Within rev-vdW-DF2, Ta_2 on bare Ge(100)-p(2×2) featuring buckled surface dimers, no passivation (putative ground state, reactive adsorption included) (remark: the same calculation in r2SCAN+rVV10 missed its lab check; an atom lies within the surface; the lowest form lies wholly beneath the top layer; it reacts with the surface, and a lower structure may well be missing) is found to have an energy per atom relative to the bulk metal of 1.08 eV.